Within evGW0, LiO2 in C2/m is found to have a calculated band gap of 2.4 eV.
defect chalcopyrite HgAl2Te4 was studied in DD-r²SCANH with spin-orbit coupling, where its calculated band gap equals 1.8 eV.